zincblende SiGe(1 1 0) slab, 7.9 Å film with H-terminated surfaces | GGA-PBEsol | IP 4.54 eV
InAl3N4(11-20) slab (#156), 6.4 Å slab | r2SCAN meta-GGA | IP 5.54 eV